r²SCAN predicts that the complex formed by a selenium vacancy defect and tantalum on the tungsten site in 2H-tungsten diselenide (2H, expt. lattice, -1 charge state) (remark: such values missed their lab check, which had only other elements) has an initial-state Se 3d binding-energy shift from the perfect crystal (mean over 2 atoms 4.1 Å from the defect's centre) of -0.33 eV and an initial-state W 4f binding-energy shift from the perfect crystal (mean over 2 atoms 4.3 Å from the defect's centre) of -0.43 eV.